Computed values

Q: What does PW91 give for a sheet of GaS?
A: The conduction band minimum below the vacuum level is 3.76 eV.

Q: What does DFT-PBEsol give for ZrTi₂ intermetallic (P6/mmm)?
A: The E_f is 0.03 eV/atom.